Calculated properties

2H-SiC [P63mc], started as wurtzite; PW91 (remark: doubtful: it includes the strain energy of another functional's geometry); total energy with respect to the P3m1 structure -799.9 meV atom⁻¹